Nb14RuIr [Cmmm] was studied in r2SCAN meta-GGA, where its average Bader volume of Nb equals 16.8 Å^3, its average Bader volume of Ru equals 19.9 Å^3 and its average Bader volume of Ir equals 22.5 Å^3.
Within r2SCAN+rVV10, CsRbPo5 [Cm, No. 8] is found to have an average Bader volume of Cs of 38.9 Å^3, an average Bader volume of Rb of 30.9 Å^3 and an average Bader volume of Po of 46.7 Å^3.